{"formula": "monoclinic WMoSe4", "sg": "C2/m, monoclinic", "xc": "r²SCAN+D3(BJ)", "harmonic mean of the directional hole effective masses [m0]": 0.880}
{"formula": "2H-MoTe2", "sg": "P63/mmc", "xc": "GLLB-SC", "remark": "doubtful", "harmonic mean of the directional hole effective masses [m0]": 0.713}
{"formula": "monoclinic ThSe2S", "sg": "Pm, monoclinic", "xc": "mBJ", "harmonic mean of the directional hole effective masses [m0]": 1.694}
{"formula": "rhombohedral Mg2CdZnO4", "sg": "R3m, rhombohedral", "xc": "DFT-PBE", "harmonic mean of the directional hole effective masses [m0]": 1.172, "shear modulus (VRH average) [GPa]": 70.80, "Hill-averaged Young's modulus [GPa]": 182.9, "elastic stiffness coefficient c11 [GPa]": 247.2, "elastic stiffness coefficient c12 [GPa]": 97.59}
{"formula": "cubic MgZnRh4O8", "sg": "F-43m, cubic", "xc": "DFT (LDA)", "harmonic mean of the directional hole effective masses [m0]": 2.413, "ΔH_mix relative to ZnRh2O4 (Fd-3m) and MgRh2O4 (Fd-3m) [meV/atom]": -1.479}
{"formula": "SiGeC14", "sg": "Imm2", "xc": "DFT-PBE", "harmonic mean of the directional hole effective masses [m0]": 0.534, "ΔH_mix relative to SiC7 (Amm2) and GeC7 (Amm2) [meV/atom]": 2.008}
{"formula": "monoclinic HfSSe", "sg": "C2/m, monoclinic", "case": "freestanding sheet, 3 layers", "xc": "PBE+D3(BJ)", "harmonic mean of the directional hole effective masses [m0]": 0.178}
{"formula": "monoclinic HfSn2S2Se4", "sg": "Cm, monoclinic", "xc": "r²SCAN+D3(BJ)", "remark": "doubtful", "harmonic mean of the directional hole effective masses [m0]": 0.367}
{"formula": "r-BN", "sg": "R3m", "case": "sheet, 4 layers", "xc": "vdW-DF2", "harmonic mean of the directional hole effective masses [m0]": 1.082}
{"formula": "monoclinic Rb3Ge3Br2ClI6", "sg": "Cm, monoclinic", "xc": "DFT-PBEsol", "harmonic mean of the directional hole effective masses [m0]": 0.073}
{"formula": "MgCdZn8Se10", "sg": "Pm", "xc": "r²SCAN+rVV10", "harmonic mean of the directional hole effective masses [m0]": 0.339}
{"formula": "orthorhombic CaBi2O6", "sg": "Pmn2_1, orthorhombic", "xc": "AM05", "harmonic mean of the directional hole effective masses [m0]": 3.485}
{"formula": "monoclinic YBi2SbS6", "sg": "Cm, monoclinic", "xc": "PBE+D3(BJ)", "harmonic mean of the directional hole effective masses [m0]": 0.930}
{"formula": "monoclinic In3AlGa2Zn3O12", "sg": "Cm, monoclinic", "xc": "DFT-PBEsol", "remark": "doubtful", "harmonic mean of the directional hole effective masses [m0]": 1.218}
{"formula": "Li4TaNb3O12", "sg": "R3", "xc": "optB88-vdW", "harmonic mean of the directional hole effective masses [m0]": 1.960}
{"formula": "monoclinic Ca6Ge2SO", "sg": "C2/m, monoclinic", "xc": "DFT (LDA)", "harmonic mean of the directional hole effective masses [m0]": 0.162, "shear modulus (VRH average) [GPa]": 23.53, "Hill-averaged Young's modulus [GPa]": 61.51, "Poisson's ratio (Voigt–Reuss–Hill average)": 0.307, "longitudinal wave speed cL in a polycrystal [km s⁻¹]": 5.233, "speed of sound (shear waves, polycrystal) [km s⁻¹]": 2.760}
{"formula": "triclinic Ag4Ga4S6TeSe", "sg": "P1, triclinic", "xc": "PBEsol+D3(BJ)", "harmonic mean of the directional hole effective masses [m0]": 0.264}
{"formula": "γ-gallium(II) selenide", "sg": "R3m, rhombohedral", "observed": "GaSe (phase not stated): hole mass 0.5 m_e (density-of-states, approximate value, p-type, Hall constant)", "xc": "PBE+D3", "harmonic mean of the directional hole effective masses [m0]": 0.258}
{"formula": "BiSbTeSe2", "sg": "R3m", "xc": "PBE+D3(BJ)", "harmonic mean of the directional hole effective masses [m0]": 0.173, "shear modulus (VRH average) [GPa]": 25.13, "Hill-averaged Young's modulus [GPa]": 62.45, "elastic stiffness coefficient c11 [GPa]": 87.40, "elastic stiffness coefficient c12 [GPa]": 22.55, "elastic stiffness coefficient c13 [GPa]": 26.73}
{"formula": "orthorhombic YScAl2N4", "sg": "Cmmm, orthorhombic", "xc": "TPSS", "harmonic mean of the directional hole effective masses [m0]": 0.272}
{"formula": "monoclinic In2Ga3AlAs3P3", "sg": "Cm, monoclinic", "xc": "DFT-PBEsol", "harmonic mean of the directional hole effective masses [m0]": 0.157, "ΔH_mix relative to In2Ga3AlP6 (Cm) and In2Ga3AlAs6 (Cm) [meV/atom]": 5.486}
{"formula": "trigonal In2SeS", "sg": "P-3m1, trigonal", "xc": "revPBE+D3(BJ)", "harmonic mean of the directional hole effective masses [m0]": 0.198, "shear modulus (VRH average) [GPa]": 17.29, "Hill-averaged Young's modulus [GPa]": 44.09, "elastic stiffness coefficient c11 [GPa]": 67.54, "elastic stiffness coefficient c12 [GPa]": 23.43}
{"formula": "triclinic MgZnGeSiN4", "sg": "P1, triclinic", "xc": "DFT-PBE", "harmonic mean of the directional hole effective masses [m0]": 1.317, "ΔH_mix relative to Mg2GeSiN4 (Pc) and Zn2GeSiN4 (Pc) [meV/atom]": -3.688}
{"formula": "TiPt2S2Se4", "case": "freestanding sheet", "xc": "GFN1-xTB (tight binding)", "harmonic mean of the directional hole effective masses [m0]": 0.778}